First-principles data

Formula	System	Method	Remark	Result
In(acac)3 adsorbed on amorphous InGaZnO4 with 6.9 OH per nm²	coverage 0.43 per nm², intact	ωB97M-V//r2SCAN+rVV10	not checked against measurements; partly dissociated, with a bond stretched by over 18%; one small patch, and a learned potential made the glass; the surface is metastable, as it has a lower form; a bond of the surface opens	adsorption energy (negative if bound) -2.11 eV
gas-phase silylation InCp + SiH4 → In(SiH3) + CpH	-	ωB97X-D3(BJ)	-	In-Si distance (new bond in the first product) 2.68 Å; In-Si Mayer bond order (new bond in the first product) 0.84; Hirshfeld charge on the In in the first product 0.24 e; H-C distance (new bond in the second product) 1.11 Å; H-C Mayer bond order (new bond in the second product) 0.92
Ag(111) with 0.9×10¹⁴ cm⁻² Br adsorbed on the terrace	etch step *AgBr + *Br → AgBr2(g) (the Ag is an adatom, and takes Br from the terrace), cell area 1.15 nm²	r2SCAN+rVV10	not checked against measurements	reaction energy (to the adsorbed products, before desorption) -0.02 eV; reaction energy (to the adsorbed product in its lowest form found) -0.11 eV
tBuOH adsorbed on bare C54-TiSi2(001)	non-dissociative adsorption, θ = 0.64 nm⁻²	r2SCAN+rVV10	the thin slab distorts; the surface is metastable, as it has a lower form	shortest bond from adsorbate O to surface Ti 2.15 Å; largest change in C-O bond length on adsorption 0.036 Å
intrinsic fault in the (111) stacking of a random fcc Ag0.917Al0.083 alloy	segregation not included	r2SCAN	rough	expansion normal to the fault 0.02 Å
loss of one H atom from a ligand of adsorbed Mo(acac)2 yielding Mo(CH3C(O)CHC(CH2)O)(acac)* and H* on Mo(321)	acac: acetylacetonate	RPBE//rev-vdW-DF2	the top lies below the separated reactants or products	activation barrier from the adsorbed reactant -0.40 eV
bare W(110)	reaction ZrCp(NMe2)3 → Zr(C5H5)(NMe2)2* + NMe2* (ZrCp(NMe2)3 = (cyclopentadienyl)tris(dimethylamido)zirconium), 1.13 nm² cell	r2SCAN+rVV10	this method missed its lab check on barriers; crowded by its periodic images	transition-state energy (relative to the separated reactants) -3.28 eV
Σ99 (557)[1-10] symmetric tilt grain boundary in rock-salt TiN	-	PBEsol	not checked against measurements	grain boundary energy 2.440 J/m²
bimolecular oxidative-addition reaction between PtCl2(CO)(g) and Si2H6(g) producing Pt(SiH3)2Cl2(CO)(g)	-	transition-state theory with Eckart tunneling on ωB97M-V//ωB97X-D3(BJ)	this method missed its lab check on rates; in ωB97M-V at 300 °C it's limited by collisions, so only an upper bound; overstated, as the saddle lies below the reactants; may be far slower at low pressure	log10 of the reaction probability per collision (100 °C, high-pressure limit) 0.0; log10 of the reaction probability per collision (200 °C, high-pressure limit) 0.0; log10 of the reaction probability per collision (300 °C, high-pressure limit) 0.0; log10 of the reaction probability per collision (400 °C, high-pressure limit) -0.1
layer of atomic fluorine adsorbed on silicon-terminated TiSi(210) (cell axes ordered b < c < a)	A = 0.97 nm²	optB88-vdW//rev-vdW-DF2	not checked against measurements; the surface itself rearranges; at best metastable in rev-vdW-DF2; may be far too high, as forms that rebuild the surface were set aside	mean formation energy per adsorbate (18.5 per nm², against F2(g)) -3.62 eV
gaseous Ni(PH3)	name: (phosphine)nickel	r2SCAN-D4//ωB97X-D3(BJ)	not checked against measurements; the double hybrid and the other functionals disagree	vertical ionization energy 6.67 eV; vertical electron affinity 0.45 eV; adiabatic electron affinity 0.17 eV
gas-phase dissociative electron attachment e⁻ + InMe(CF3) → In(CF3)⁻ + CH3	-	r2SCAN-D4//ωB97X-D3(BJ)	not checked against measurements	thermochemical threshold energy at 0 K 0.05 eV